AlMg (P2/m), point defect Li(Mg) (13-fold site), dopant: Li, 16.7%
functional: LDA
DOS near E_F (about ±0.4 eV): 0.404 states/eV per atom

AlGa (R-3m)
functional: PBEsol
remark: doubtful
DOS near E_F (about ±0.4 eV): 0.368 states/eV per atom

VTaO5 (P21/m), (010)-oriented surface, 3.7 Å thick layer
functional: PBE+U
E_vac − E_VBM: 6.6 eV

SnGeSi4 (Imm2), (010)-oriented surface, 8.0 Å slab, dangling bonds saturated with H
functional: LDA
remark: doubtful: it includes the strain energy of another functional's geometry
surface energy γ relative to the bulk crystal and gas-phase H2: 0.036 J m⁻²

Cu2Mg Laves phase
functional: LDA
DOS near E_F (about ±0.4 eV): 0.403 states/eV per atom

AlCo (P4/mmm)
functional: EAM (force field)
remark: doubtful: the cell and its end members may not have kept one structure
mixing energy relative to Al and Co in the Fm-3m structure: -642.4 meV/atom

Sb, thin film exposing the (0001) face, roughly 15 Å in thickness, outermost Sb sites occupied by Bi
functional: PBEsol
average nearest-neighbor distance: 2.941 Å
thickness between the outermost atoms: 12.76 Å
nearest-neighbour distance from a substitution site to the rest of the slab: 2.967 Å

MnRh2O4 (Fd-3m), neutral Rh vacancy, 28-atom cell
functional: r²SCANh
remark: doubtful
M_tot per cell: 0.000 Bohr magnetons
largest on-site spin moment: 4.416 Bohr magnetons

wurtzite SiC, (10-10)-oriented surface, 10.7 Å slab, dangling bonds saturated with H
functional: r2SCAN
CBM depth below vacuum: 2.0 eV

BN (P-6m2), sheet, 2 layers
functional: LDA
remark: doubtful: it includes the strain energy of another functional's geometry
cleaving energy: 0.2 J m⁻²

NbSiC2 (P63mc), (10-10)-oriented surface, 13.7 Å thick layer
functional: PET-MAD-S 1.6 (machine-learned potential)
γ_surf: 1.7 J m⁻²

Cd5S3Se2 (R3m), (11-20)-oriented surface, 4.3 Å thick layer
functional: PBE
E_vac − E_VBM: 5.9 eV

chalcopyrite GaCuSe2
functional: rev-vdW-DF2
remark: doubtful: it includes the strain energy of another functional's geometry
E_form: -0.5 eV per atom
observed: formation enthalpy = -316.6 kJ/mol, or -0.8203 eV/atom

Ag2CO3 (P21/m), (001) surface, 14.8 Å film
functional: HSE06@PBE
calculated energy gap: 2.1 eV
observed: bulk Ag2CO3 (monoclinic, P21/m): band gap = 2.5 eV

TiPbBr6 (R3), free-standing 2D crystal, 2-layer
functional: PBE+D3(BJ)
remark: doubtful
CBM depth below vacuum: 5.4 eV

ZrHf2Se4Te2 (C2/m), free-standing 2D crystal, 2-layer
functional: r²SCAN+rVV10
E_vac − E_F: 5.1 eV

W2CSi (P-6m2), (11-20)-oriented surface, 7.4 Å thick layer
functional: PBEsol
average nearest-neighbor distance: 2.195 Å
film thickness measured between the outermost atomic centers: 6.164 Å
separation of the closest pair of atoms: 1.991 Å

Pb, (0001) film, about 12 Å thick
functional: PBE
length of lattice vector a: 3.539 Å
average nearest-neighbor distance: 3.442 Å
thickness between the outermost atoms: 8.705 Å

rhombohedral Al4C3 (R-3m), (11-20)-oriented surface, 6.7 Å thick layer
functional: PET-OMAD-S (machine-learned potential)
γ_surf: 1.9 J m⁻²

Al2SeS (P63mc), sheet, 1 layer
functional: HSE06
calculated energy gap: 2.9 eV

LaCu2In (Fm-3m), Pd substituting for Cu, 1 in 16
functional: PBEsol
DOS near E_F (about ±0.4 eV): 0.462 states/eV per atom

Ni3Pt2, thin film exposing the (100) face, ~8 Å slab cut parallel to the {211} planes of the cubic parent structure
functional: PBEsol
calculated energy gap: 0.0 eV

VWS2Te2 (P-6m2), point defect Nb(V), 1 out of 4
functional: PBE+D3(BJ)
ΔE_sub: 0.0 eV

TaSiAs (P4/nmm), (100)-oriented surface, 8.8 Å thick layer
functional: PET-OMAD-S (machine-learned potential)
γ_surf: 2.0 J m⁻²